DFT results

InScSe2 in R-3m / r²SCAN, harmonic / min. optical phonon freq. at Γ (DFT-r2SCAN, neg. if imag.) 42 1/cm / r2SCAN wavenumber of the highest optical mode at Γ excluding the non-analytical term 270 1/cm / ω_min at cell-doubling q-points (r2SCAN, negative if imaginary) -8 1/cm / r2SCAN most negative phonon frequency (0 if no imaginary modes) -8 1/cm / maximum phonon energy ħω_max (r²SCAN) 291 1/cm
BiF3 in P-3c1 / r²SCAN, harmonic / min. optical phonon freq. at Γ (DFT-r2SCAN, neg. if imag.) -80 1/cm / r2SCAN wavenumber of the highest optical mode at Γ excluding the non-analytical term 439 1/cm / ω_min at cell-doubling q-points (r2SCAN, negative if imaginary) -39 1/cm / r2SCAN most negative phonon frequency (0 if no imaginary modes) -80 1/cm / maximum phonon energy ħω_max (r²SCAN) 448 1/cm
ZrAgKS3 in Cmcm / r²SCAN+rVV10, harmonic / min. optical phonon freq. at Γ (DFT-r2SCAN, neg. if imag.) -63 1/cm / r2SCAN wavenumber of the highest optical mode at Γ excluding the non-analytical term 323 1/cm / ω_min at cell-doubling q-points (r2SCAN, negative if imaginary) -62 1/cm / r2SCAN most negative phonon frequency (0 if no imaginary modes) -63 1/cm / maximum phonon energy ħω_max (r²SCAN) 329 1/cm
NbBO4 in I-4 / r²SCAN, harmonic / min. optical phonon freq. at Γ (DFT-r2SCAN, neg. if imag.) 47 1/cm / r2SCAN wavenumber of the highest optical mode at Γ excluding the non-analytical term 1117 1/cm / ω_min at cell-doubling q-points (r2SCAN, negative if imaginary) 12 1/cm / r2SCAN most negative phonon frequency (0 if no imaginary modes) 0 1/cm / maximum phonon energy ħω_max (r²SCAN) 1160 1/cm / r²SCAN mean phonon frequency 506 1/cm
NbS in P-6m2 / r²SCAN, harmonic / min. optical phonon freq. at Γ (DFT-r2SCAN, neg. if imag.) 355 1/cm / r2SCAN wavenumber of the highest optical mode at Γ excluding the non-analytical term 365 1/cm / ω_min at cell-doubling q-points (r2SCAN, negative if imaginary) 114 1/cm / r2SCAN most negative phonon frequency (0 if no imaginary modes) 0 1/cm / maximum phonon energy ħω_max (r²SCAN) 387 1/cm / r²SCAN mean phonon frequency 247 1/cm
Pt7Ca8CF48 in R-3 / r²SCAN, harmonic / min. optical phonon freq. at Γ (DFT-r2SCAN, neg. if imag.) 30 1/cm / r2SCAN wavenumber of the highest optical mode at Γ excluding the non-analytical term 718 1/cm / ω_min at cell-doubling q-points (r2SCAN, negative if imaginary) 21 1/cm / r2SCAN most negative phonon frequency (0 if no imaginary modes) 0 1/cm / maximum phonon energy ħω_max (r²SCAN) 729 1/cm / r²SCAN mean phonon frequency 296 1/cm
Zr2Si in I4/mcm / r²SCAN, harmonic / min. optical phonon freq. at Γ (DFT-r2SCAN, neg. if imag.) 151 1/cm / r2SCAN wavenumber of the highest optical mode at Γ excluding the non-analytical term 339 1/cm / ω_min at cell-doubling q-points (r2SCAN, negative if imaginary) 107 1/cm / r2SCAN most negative phonon frequency (0 if no imaginary modes) 0 1/cm / maximum phonon energy ħω_max (r²SCAN) 340 1/cm / r²SCAN mean phonon frequency 212 1/cm
In8Ag8OTe7Se8 in C2 / r²SCAN, harmonic / min. optical phonon freq. at Γ (DFT-r2SCAN, neg. if imag.) 22 1/cm / r2SCAN wavenumber of the highest optical mode at Γ excluding the non-analytical term 504 1/cm / ω_min at cell-doubling q-points (r2SCAN, negative if imaginary) 19 1/cm / r2SCAN most negative phonon frequency (0 if no imaginary modes) 0 1/cm / maximum phonon energy ħω_max (r²SCAN) 508 1/cm / r²SCAN mean phonon frequency 117 1/cm
Ag2ZnSiSe4 in I-4 / r²SCAN+rVV10, harmonic / min. optical phonon freq. at Γ (DFT-r2SCAN, neg. if imag.) 15 1/cm / r2SCAN wavenumber of the highest optical mode at Γ excluding the non-analytical term 400 1/cm / ω_min at cell-doubling q-points (r2SCAN, negative if imaginary) 22 1/cm / r2SCAN most negative phonon frequency (0 if no imaginary modes) 0 1/cm / maximum phonon energy ħω_max (r²SCAN) 420 1/cm / r²SCAN mean phonon frequency 158 1/cm
CuPr2S in Cmcm / r²SCAN, harmonic / min. optical phonon freq. at Γ (DFT-r2SCAN, neg. if imag.) 22 1/cm / r2SCAN wavenumber of the highest optical mode at Γ excluding the non-analytical term 273 1/cm / ω_min at cell-doubling q-points (r2SCAN, negative if imaginary) -9 1/cm / r2SCAN most negative phonon frequency (0 if no imaginary modes) -9 1/cm / maximum phonon energy ħω_max (r²SCAN) 278 1/cm
V2TaC in Cmcm / r²SCAN, harmonic / min. optical phonon freq. at Γ (DFT-r2SCAN, neg. if imag.) 133 1/cm / r2SCAN wavenumber of the highest optical mode at Γ excluding the non-analytical term 576 1/cm / ω_min at cell-doubling q-points (r2SCAN, negative if imaginary) 94 1/cm / r2SCAN most negative phonon frequency (0 if no imaginary modes) 0 1/cm / maximum phonon energy ħω_max (r²SCAN) 589 1/cm / r²SCAN mean phonon frequency 314 1/cm
HfCu6Si2 in P4/mmm / r²SCAN, harmonic / min. optical phonon freq. at Γ (DFT-r2SCAN, neg. if imag.) 98 1/cm / r2SCAN wavenumber of the highest optical mode at Γ excluding the non-analytical term 510 1/cm / ω_min at cell-doubling q-points (r2SCAN, negative if imaginary) 58 1/cm / r2SCAN most negative phonon frequency (0 if no imaginary modes) 0 1/cm / maximum phonon energy ħω_max (r²SCAN) 515 1/cm / r²SCAN mean phonon frequency 198 1/cm
Ag2HgSiSe4 in I-42m / r²SCAN+rVV10, harmonic / min. optical phonon freq. at Γ (DFT-r2SCAN, neg. if imag.) 8 1/cm / r2SCAN wavenumber of the highest optical mode at Γ excluding the non-analytical term 411 1/cm / ω_min at cell-doubling q-points (r2SCAN, negative if imaginary) -13 1/cm / r2SCAN most negative phonon frequency (0 if no imaginary modes) -13 1/cm / maximum phonon energy ħω_max (r²SCAN) 425 1/cm
Lu3SbO7 in Cmcm / r²SCAN, harmonic / min. optical phonon freq. at Γ (DFT-r2SCAN, neg. if imag.) 17 1/cm / r2SCAN wavenumber of the highest optical mode at Γ excluding the non-analytical term 820 1/cm / ω_min at cell-doubling q-points (r2SCAN, negative if imaginary) -11 1/cm / r2SCAN most negative phonon frequency (0 if no imaginary modes) -11 1/cm / maximum phonon energy ħω_max (r²SCAN) 820 1/cm
InMgF5 in C2/c / r²SCAN, harmonic / min. optical phonon freq. at Γ (DFT-r2SCAN, neg. if imag.) 53 1/cm / r2SCAN wavenumber of the highest optical mode at Γ excluding the non-analytical term 595 1/cm / ω_min at cell-doubling q-points (r2SCAN, negative if imaginary) 42 1/cm / r2SCAN most negative phonon frequency (0 if no imaginary modes) 0 1/cm / maximum phonon energy ħω_max (r²SCAN) 680 1/cm / r²SCAN mean phonon frequency 286 1/cm
SnCu4P10 in R3m / r²SCAN, harmonic / min. optical phonon freq. at Γ (DFT-r2SCAN, neg. if imag.) 68 1/cm / r2SCAN wavenumber of the highest optical mode at Γ excluding the non-analytical term 494 1/cm / ω_min at cell-doubling q-points (r2SCAN, negative if imaginary) 47 1/cm / r2SCAN most negative phonon frequency (0 if no imaginary modes) 0 1/cm / maximum phonon energy ħω_max (r²SCAN) 504 1/cm / r²SCAN mean phonon frequency 267 1/cm